First-principles data

Task: estimate the rev-vdW-DF2 result for the band of the rock of SiH3 bonded to O (2 modes per cell) at the reacting site after the step Hf-O-H* + SiH3(NiPr2) → Hf-O-SiH3* + HNiPr2 (earlier: HfCl4 binds at O-H and loses Cl as HCl, then H2O replaces the grafted group's Cl with OH, releasing HCl (three times)) on (101)-oriented alpha-cristobalite SiO<sub>2</sub> with 4.9 Q3 Si-OH surface sites per nm² (lateral cell size 1.6 nm²) (remark: not checked against measurements; the product may have lower forms).
Answer: IR intensity per cell with the field normal to the surface 27 km/mol

Q: What does ωB97M-V//ωB97X-D3(BJ) give for gaseous WF3(OH) (name: trifluoro(hydroxo)tungsten) (remark: not checked against measurements; spin-contaminated)?
A: The vertical detachment energy (VDE) of the anion is 2.07 eV.

Q: What does HSE06 on r2SCAN geometries give for an O atom (bonded to 2 Ga and 1 Zn; 3.86 Å from the defect) at an O vacancy holding one H (charge -1; as H on metal; the missing O was bonded to 2 Ga and 1 Zn; nearest metals Ga at 1.8 Å, Zn at 2.0 Å, Ga at 2.4 Å, Zn at 2.5 Å and Zn at 3.1 Å) in amorphous In-Ga-Zn oxide (In:Ga:Zn = 1:3:6) (remark: such values missed their lab check; a learned potential made the glass; it may ionize in a larger cell; metals trap two of the electrons, and in HSE06 such forms are almost never as stable as charge +1)?
A: The ¹⁷O NMR quadrupolar coupling parameter C_Q is 5.77 MHz.

Q: What does CCSD(T)//ωB97X-D3(BJ) give for MoO<sub>2</sub>F<sub>2</sub> + SiH<sub>4</sub> → MoO<sub>2</sub>(SiH<sub>3</sub>)F + HF (silylation, gas phase) (remark: not checked against measurements; its basis overbinds saddles with such heavy atoms, so the barrier is probably too low)?
A: The 298 K activation enthalpy for the singlet channel measured from the separated-reactant asymptote is 161.1 kJ mol⁻¹.

Q: What does HSE06 on r2SCAN geometries give for a Ga atom (bonded to 4 O; 3.75 Å from the defect) at interstitial H (charge +1; as a hydroxyl; nearest metals Ga at 2.4 Å, In at 2.7 Å, Ga at 2.8 Å, Zn at 2.9 Å and Ga at 2.9 Å) in reduced-density amorphous InGaZnO<sub>4</sub> (ρ = 5.53 g cm⁻³) (remark: such values missed their lab check; a learned potential made the glass)?
A: The C_Q(⁷¹Ga) is -11.2 MHz.

Task: estimate the r²SCAN result for P substituting for Ti (P<sub>Ti</sub>) in TiN (titanium nitride) (remark: not checked against measurements).
Answer: elastic dipole P, with P<sub>ij</sub> = P δ<sub>ij</sub> (positive for expansion of the host) -3.6 eV

Q: What does one-shot HSE06 on r2SCAN+rVV10 orbitals and geometries give for a substrate-free HfO<sub>2</sub> film with a thickness of 6 cation layers, cut parallel to the (001) plane of the polar Pca21 crystal (polar axis along c, under -1.5% biaxial strain, clean surfaces labeled by the as-cut polarization) (remark: not checked against measurements; the film left that phase as it relaxed, and what it became depends on the search)?
A: The (E<sub>slab</sub> − N·E<sub>bulk</sub>)/(2A), with E<sub>bulk</sub> at the same strain as the slab is 1.345 J m⁻² and the energy above the unstrained bulk P21/c phase is 453.7 meV per cation.

Task: estimate the rev-vdW-DF2 on r2SCAN+rVV10 geometries result for Cu adatom on freestanding pristine h-BN monolayer, biaxially stretched by 6% (remark: the same calculation in r2SCAN+rVV10 missed its lab check).
Answer: E<sub>bind</sub> at the most favourable binding site, free-atom reference, positive when bound 0.47 eV and energy at the penetration transition state, referenced to the free atom 3.64 eV

Q: What does B2GP-PLYP-D3(BJ)//ωB97X-D3(BJ) give for the gas-phase dissociation PtO(OH) → PtO + OH (remark: not checked against measurements; spin-contaminated)?
A: The bond dissociation energy at 0 K is 3.17 eV.

Q: What does rev-vdW-DF2 give for Cp adsorbed on Al/Ni-terminated NiAl(110) precovered with 2.1 I per nm² (simulation cell of 0.94 nm² in the surface plane)?
A: The adsorbate net charge from Bader charge analysis is -0.91 e, the Δφ on adsorption is -0.45 eV and the harmonic ν<sub>max</sub> of the adsorbate is 3102 1/cm.

Q: What does ωB97M-V//ωB97X-D3(BJ) give for the reaction SiF<sub>2</sub>Cl⁺(g) → SiFCl(g) + F⁺(g) (remark: not checked against measurements)?
A: The 0 K dissociation energy is 13.37 eV.

Task: estimate the PBE0-D3(BJ)/SMD//B3LYP-D4 with no outer waters result for the aqueous conversion of [Al(C6H6O7)(H2O)3]⁺ (octahedral, singlet, ligand bound by 1 alcohol OH and 2 carboxyl O, protonated at carboxyl O and coordinated alcohol O) to [Al(C6H7O7)(OH)(H2O)4]⁺ (octahedral, singlet, ligand bound by 1 carboxyl O, protonated at alcohol O and carboxyl O ×2) (balanced by liquid water; ligand, in any protonation state: citrate) (remark: not checked against measurements).
Answer: ΔG°(25 °C) 46.0 kJ mol⁻¹